Computed values

Compound & Case & Functional & Shortest Sb–F bond length [Å] & Largest antimony–fluorine bond distance [Å] \\
\hline
[SbF$_5$]²⁻ dissolved in water & distorted square-based pyramid, 2S+1 = 1 & B3LYP-D4/C-PCM with no outer waters & 2.015 & 2.151 \\